Simulation summary

Ni11Pt2B12 (C2/m); r2SCAN meta-GGA; magnetic moment 0.00 μ_B/atom
Li8NiMn3O12 (P2); r2SCAN+rVV10 (remark: the magnetic order is undecided); magnetic moment 0.12 μ_B/atom
Ac3Cu4Si4 (P-4m2); r2SCAN meta-GGA; magnetic moment 0.00 μ_B/atom
W2Co3Si (P63/mmc); DFT (PBEsol); magnetic moment 0.00 μ_B/atom